Computed values

crystal & space group & case & theory & remark & result \\
\hline
Tl₂Ce₄O₁₁ & P2₁/c & - & DFT (r2SCAN) & - & ρ 7.93 g/cm^3; formation energy with respect to competing phases 111 meV atom⁻¹; cohesive energy Ec 5.76 eV atom⁻¹ \\
Cu₇Se₄ & Pnma & - & DFT (r2SCAN) & - & V/N 17.3 Å³ per atom \\
ScMnSi & Pnma & - & DFT (r2SCAN) & - & modulus of elasticity in shear 73 GPa; E-modulus 172 GPa \\
CsAuIn₂S₄ & P3̄m1 & (011̄2) surface & r2SCAN+rVV10 & - & surface energy 0.33 J m-2 \\
KBaHO & P4/nmm & - & DFT (r2SCAN) & - & EST(h⁺) 0.49 eV; energy of the self-trapped hole level above the valence band maximum 1.72 eV \\
La₃Ru₂Sn₃ & C2/m & - & DFT (r2SCAN) & - & modulus of elasticity in shear 34 GPa; E-modulus 87 GPa \\
Sr2BeSiH2 & P63/mmc & - & r2SCAN+rVV10 & - & modulus of elasticity in shear 37 GPa; E-modulus 89 GPa \\
Hg2Zn3Sn5P10 & Fdd2 & - & r2SCAN+rVV10 & - & ρ 5.32 g/cm^3; formation energy with respect to competing phases 20 meV atom⁻¹; cohesive energy Ec 3.13 eV atom⁻¹ \\
MoIrPt2 & I4/mmm & - & DFT (r2SCAN) & the magnetic order is undecided & maximum local moment m_max 0.36 μB; saturation magnetic polarisation Js 0.08 T; abs(P(EF)) 3 %; E(lowest non-FM order) − E(FM) 4 meV per magnetic atom \\
HfPt₅In₂ & I4/mmm & - & DFT (r2SCAN) & - & bulk modulus 196 GPa \\
Ru₂ZnSn & P4/mmm & (101) surface & r2SCAN+rVV10 & - & electron work function 4.34 eV \\
Si3C2N6 & R-3c & - & a calculation of effective masses (r2SCAN on HSE06's structure, without spin-orbit coupling) & - & energy separation to the next band at the valence band maximum 1.40 eV \\
BaTcO3 & Pm-3m & (310) surface & DFT (r2SCAN) & - & surface energy 1.51 J m-2 \\
Ba2AlSbS2 & Pnma & (100) surface & DFT (r2SCAN) & - & surface energy 0.53 J m-2 \\
Ta₂AlC MAX phase & - & (202̄1) surface & DFT (r2SCAN) & - & surface energy 2.41 J m-2 \\
Pd₃In₇ & Im3̄m & Hᵢ & DFT (r2SCAN) & - & H–host binding energy for a single guest atom -0.64 eV; effective volume of one added hydrogen atom 4.8 Å3; change in total magnetization of the cell upon insertion of one H atom 0.00 μB \\